Computed values

* NbMoCN (P3m1), Hf atom occupying a Nb lattice site, 1 in 9: DFT (PBE) D(E) averaged from about 0.4 eV below to about 0.4 eV above EF 0.366 states/eV per atom
* germanium selenide, Sb atom occupying a Se lattice site in a sheet, 1 in 18: DFT (PBE) (remark: doubtful) net μ_spin per cell 0.409 Bohr magnetons, maximum local spin moment 0.024 Bohr magnetons
* W3Ge2Si4 (C2/m), (001) surface, 18.0 Å film: DFT (PBE) (remark: doubtful: it includes the strain energy of another functional's geometry) γ_surf 2.6 J/m2
* Ge2BiSbTe5(010) slab (Cm), 9.3 Å film: DFT (PBE) average nearest-neighbor distance ⟨dNN⟩ 2.825 Å, z_max − z_min of the slab's atomic positions 6.482 Å, minimum atomic pair distance r_min 2.734 Å
* tantalum vanadium oxide (TaVO5) (P21/m), (010)-oriented surface, 7.5 Å film: PBE+U E_vac − E_VBM 6.4 eV
* ZrW2 (I41/amd), neutral W-on-Zr antisite, under -2.4% of biaxial strain in the (001) plane, 24-atom cell: DFT (PBE) D(E) averaged from about 0.4 eV below to about 0.4 eV above EF 0.503 states/eV per atom
* ε-indium monoselenide, sheet, 3 layers: optB88-vdW E_vac − E_VBM 5.8 eV
* PtPdGeSi (P21/m), (010) surface, 3.6 Å film: DFT (PBEsol) average nearest-neighbor distance ⟨dNN⟩ 2.402 Å, z_max − z_min of the slab's atomic positions 3.009 Å, minimum atomic pair distance r_min 2.361 Å
* chalcopyrite copper gallium diselenide(110) slab, 5.9 Å film: DFT-LDA E_vac − E_VBM 5.5 eV
* Ag9InGaBi intermetallic (P3), neutral vacancy on the Ag sublattice (next to 8 Ag, 1 Bi, 1 Ga and 2 In), 36-atom cell: DFT (PBE) D(E) averaged from about 0.4 eV below to about 0.4 eV above EF 0.326 states/eV per atom
* Si3Ge3N8 (R-3m): PET-OMAD-S (machine-learned potential) polycrystalline longitudinal sound velocity 10.04 km s⁻¹, shear sound speed (polycrystalline) 6.193 km s⁻¹, Debye temperature (elastic) 975.3 K
* PtPdSe4 (P21/c): rev-vdW-DF2 unit cell dimension a 5.923 Å, unit cell dimension c 5.789 Å